Simulation summary

amorphous In-Ga-Zn oxide (In:Ga:Zn = 1:3:6), O atom (bonded to 1 In, 1 Ga and 2 Zn; 3.67 Å from the defect) at an O vacancy (charge +2; the missing O was bonded to 2 Ga and 1 Zn; nearest metals Ga at 1.8 Å, Zn at 2.0 Å, Ga at 2.7 Å, Zn at 3.0 Å and Zn at 3.5 Å) by LAK on r2SCAN geometries (remark: such values missed their lab check; a learned potential made the glass; includes a lasting rearrangement of the glass) => nuclear quadrupole coupling constant C_Q of ¹⁷O 2.13 MHz
amorphous InGaZnO_x (In/Ga/Zn molar ratio 5/1/3), O atom (bonded to 2 In and 1 Ga at 1.93 to 2.22 Å), sample 3, generated by quenching, no defect introduced by DFT (r2SCAN) (remark: such values missed their lab check; a learned potential made the glass) => nuclear quadrupole coupling constant C_Q of ¹⁷O -3.38 MHz, EFG asymmetry parameter η 0.37
amorphous InGaZnO_x (In/Ga/Zn molar ratio 1/1/2), O atom (bonded to 1 In, 1 Ga and 2 Zn; 3.54 Å from the defect) at an O vacancy holding two H (charge +2; as one H on metal and a hydroxyl; the missing O was bonded to 2 In and 2 Zn; nearest metals Zn at 1.8 Å, In at 2.1 Å, In at 2.4 Å, Zn at 3.0 Å and Ga at 3.4 Å) by HSE06 on r2SCAN geometries (remark: such values missed their lab check; a learned potential made the glass; the sign means little, as η is near 1) => nuclear quadrupole coupling constant C_Q of ¹⁷O 3.58 MHz
amorphous InGaZnO4, O atom (bonded to 2 In and 2 Zn; 3.12 Å from the defect) at interstitial H (charge +1; as a hydroxyl; nearest metals Zn at 2.2 Å, In at 2.5 Å, In at 2.6 Å, Ga at 2.6 Å and In at 2.7 Å) by HSE06 on r2SCAN geometries (remark: such values missed their lab check; a learned potential made the glass) => nuclear quadrupole coupling constant C_Q of ¹⁷O 2.02 MHz
amorphous In-Ga-Zn oxide (In:Ga:Zn = 3:2:1), O atom (bonded to 2 In and 1 Zn at 2.06 to 2.09 Å), defect-free, quenched sample 1 by DFT (r2SCAN) (remark: such values missed their lab check; a learned potential made the glass) => nuclear quadrupole coupling constant C_Q of ¹⁷O 3.18 MHz, EFG asymmetry parameter η 0.51
amorphous indium-zinc oxide (1:3 In:Zn), O atom (bonded to 1 In and 3 Zn; 3.44 Å from the defect) at an O vacancy (charge +2; the missing O was bonded to 3 In and 1 Zn; nearest metals In at 2.0 Å, In at 2.2 Å, In at 2.6 Å, Zn at 2.8 Å and Zn at 2.9 Å) by DFT (r2SCAN) (remark: such values missed their lab check; a learned potential made the glass; includes a lasting rearrangement of the glass) => nuclear quadrupole coupling constant C_Q of ¹⁷O 3.66 MHz, EFG asymmetry parameter η 0.55
amorphous Ga-Zn oxide (Ga:Zn = 1:1), O atom (bonded to 2 Ga and 1 Zn; 3.21 Å from the defect) at an O vacancy (charge 0; the missing O was bonded to 3 Ga; nearest metals Ga at 1.5 Å, Ga at 1.7 Å, Ga at 2.7 Å, Zn at 3.1 Å and Zn at 3.2 Å) by LAK on r2SCAN geometries (remark: such values missed their lab check; a learned potential made the glass) => nuclear quadrupole coupling constant C_Q of ¹⁷O 4.43 MHz
amorphous indium-zinc oxide (1:1 In:Zn), O atom (bonded to 2 In and 2 Zn; 3.10 Å from the defect) at interstitial H (charge -1; as H on metal; nearest metals Zn at 1.7 Å, In at 1.8 Å, Zn at 2.5 Å, In at 2.8 Å and Zn at 3.3 Å) by LAK on r2SCAN geometries (remark: such values missed their lab check; a learned potential made the glass; usually not the lowest form at this charge) => nuclear quadrupole coupling constant C_Q of ¹⁷O -1.96 MHz
amorphous InGaZnO_x (In/Ga/Zn molar ratio 2/1/3), O atom (bonded to 2 In and 2 Zn; 2.96 Å from the defect) at an O vacancy holding two H (charge 0; as two H on metals; the missing O was bonded to 1 In, 1 Ga and 2 Zn; nearest metals Ga at 1.9 Å, Zn at 2.1 Å, Zn at 2.1 Å, In at 2.4 Å and Zn at 3.3 Å) by LAK on r2SCAN geometries (remark: such values missed their lab check; a learned potential made the glass) => nuclear quadrupole coupling constant C_Q of ¹⁷O 5.19 MHz
Ga₂O₃ (amorphous), O atom (bonded to 3 Ga at 1.84 to 1.97 Å), sample 4, generated by quenching, no defect introduced by LAK on r2SCAN geometries (remark: such values missed their lab check; a learned potential made the glass) => nuclear quadrupole coupling constant C_Q of ¹⁷O 4.29 MHz
amorphous InGaZnO_x (In/Ga/Zn molar ratio 2/1/1), O atom (bonded to 3 In at 2.08 to 2.14 Å), sample 1, generated by quenching, no defect introduced by HSE06 on r2SCAN geometries (remark: such values missed their lab check; a learned potential made the glass) => nuclear quadrupole coupling constant C_Q of ¹⁷O 5.73 MHz
amorphous indium-gallium oxide (2:1 In:Ga), O atom (bonded to 2 In and 2 Ga at 1.94 to 2.22 Å), sample 1, generated by quenching, no defect introduced by DFT (r2SCAN) (remark: such values missed their lab check; a learned potential made the glass) => nuclear quadrupole coupling constant C_Q of ¹⁷O -2.20 MHz, EFG asymmetry parameter η 0.22
amorphous InGaZnO_x (In/Ga/Zn molar ratio 2/1/2), O atom (bonded to 2 In and 2 Zn at 1.92 to 2.26 Å), sample 2, generated by quenching, no defect introduced by LAK on r2SCAN geometries (remark: such values missed their lab check; a learned potential made the glass) => nuclear quadrupole coupling constant C_Q of ¹⁷O 1.04 MHz
amorphous indium-zinc oxide (1:2 In:Zn), O atom (bonded to 4 Zn; 3.04 Å from the defect) at an O vacancy holding one H (charge +1; as H on metal; the missing O was bonded to 1 In and 3 Zn; nearest metals Zn at 1.6 Å, Zn at 2.3 Å, In at 2.3 Å, Zn at 2.9 Å and Zn at 3.6 Å) by HSE06 on r2SCAN geometries (remark: such values missed their lab check; a learned potential made the glass; includes a lasting rearrangement of the glass) => nuclear quadrupole coupling constant C_Q of ¹⁷O 2.49 MHz
amorphous InGaZnO_x (In/Ga/Zn molar ratio 1/3/2), O atom (bonded to 1 In, 1 Ga and 2 Zn; 2.58 Å from the defect) at an O vacancy holding two H (charge 0; as two H on metals; the missing O was bonded to 1 Ga and 3 Zn; nearest metals Ga at 1.8 Å, Zn at 2.0 Å, Zn at 2.2 Å, Zn at 2.2 Å and Ga at 3.0 Å) by HSE06 on r2SCAN geometries (remark: such values missed their lab check; a learned potential made the glass; the sign means little, as η is near 1) => nuclear quadrupole coupling constant C_Q of ¹⁷O 3.38 MHz
amorphous InGaZnO_x (In/Ga/Zn molar ratio 10/1/1), O atom (bonded to 3 In; 2.59 Å from the defect) at an O vacancy (charge 0; the missing O was bonded to 3 In; nearest metals In at 1.8 Å, In at 1.8 Å, In at 3.0 Å, In at 3.2 Å and In at 3.5 Å) by DFT (r2SCAN) (remark: such values missed their lab check; a learned potential made the glass) => nuclear quadrupole coupling constant C_Q of ¹⁷O 2.86 MHz, EFG asymmetry parameter η 0.89
amorphous In-Ga oxide (In:Ga = 1:1), O atom (bonded to 2 In and 1 Ga; 2.56 Å from the defect) at interstitial H (charge -1; as a hydroxyl; nearest metals Ga at 2.5 Å, In at 2.6 Å, In at 2.8 Å, In at 2.9 Å and In at 3.0 Å) by HSE06 on r2SCAN geometries (remark: such values missed their lab check; a learned potential made the glass; metals trap two of the electrons, and in HSE06 such forms are almost never as stable as charge +1; includes a lasting rearrangement of the glass) => nuclear quadrupole coupling constant C_Q of ¹⁷O 6.26 MHz
amorphous indium-zinc oxide (2:1 In:Zn), O atom (bonded to 3 In and 1 Zn; 3.26 Å from the defect) at an O vacancy holding one H (charge +1; as H on metal; the missing O was bonded to 3 In; nearest metals In at 2.0 Å, In at 2.1 Å, In at 2.8 Å, In at 3.3 Å and In at 3.7 Å) by HSE06 on r2SCAN geometries (remark: such values missed their lab check; a learned potential made the glass; the sign means little, as η is near 1) => nuclear quadrupole coupling constant C_Q of ¹⁷O 3.15 MHz
amorphous indium-gallium oxide (3:1 In:Ga), O atom (bonded to 3 In and 1 Ga at 1.81 to 2.55 Å), sample 1, generated by quenching, no defect introduced by DFT (r2SCAN) (remark: such values missed their lab check; a learned potential made the glass) => nuclear quadrupole coupling constant C_Q of ¹⁷O 4.03 MHz, EFG asymmetry parameter η 0.70
amorphous InGaZnO_x (In/Ga/Zn molar ratio 5/1/6), O atom (bonded to 1 In, 1 Ga and 2 Zn; 3.43 Å from the defect) at interstitial H (charge +1; as a hydroxyl; nearest metals Zn at 2.3 Å, In at 2.4 Å, In at 2.5 Å, Zn at 2.6 Å and In at 3.0 Å) by HSE06 on r2SCAN geometries (remark: such values missed their lab check; a learned potential made the glass) => nuclear quadrupole coupling constant C_Q of ¹⁷O 3.17 MHz
amorphous gallium-zinc oxide (1:5 Ga:Zn), O atom (bonded to 1 Ga and 2 Zn; 1.86 Å from the defect) at interstitial H (charge +1; as a hydroxyl; nearest metals Ga at 2.3 Å, Zn at 2.6 Å, Ga at 2.7 Å, Zn at 2.9 Å and Zn at 3.1 Å) by DFT (r2SCAN) (remark: such values missed their lab check; a learned potential made the glass; the sign means little, as η is near 1) => nuclear quadrupole coupling constant C_Q of ¹⁷O 3.58 MHz, EFG asymmetry parameter η 0.96
amorphous In-Zn oxide (In:Zn = 1:5), O atom (bonded to 4 Zn; 3.31 Å from the defect) at interstitial H (charge +1; as a hydroxyl; nearest metals Zn at 2.4 Å, Zn at 2.5 Å, Zn at 2.6 Å, Zn at 2.6 Å and Zn at 2.7 Å) by HSE06 on r2SCAN geometries (remark: such values missed their lab check; a learned potential made the glass; includes a lasting rearrangement of the glass) => nuclear quadrupole coupling constant C_Q of ¹⁷O -2.30 MHz
amorphous indium-zinc oxide (5:1 In:Zn), O atom (bonded to 4 In; 2.99 Å from the defect) at interstitial H (charge +1; as a hydroxyl; nearest metals In at 2.5 Å, In at 2.6 Å, In at 2.7 Å, In at 2.9 Å and In at 3.0 Å) by HSE06 on r2SCAN geometries (remark: such values missed their lab check; a learned potential made the glass) => nuclear quadrupole coupling constant C_Q of ¹⁷O 2.38 MHz
amorphous In-Ga-Zn oxide (In:Ga:Zn = 2:3:1), O atom (bonded to 1 In and 2 Ga at 1.88 to 2.13 Å), defect-free, quenched sample 1 by r2SCAN with semicore states (remark: such values missed their lab check; a learned potential made the glass) => nuclear quadrupole coupling constant C_Q of ¹⁷O 5.72 MHz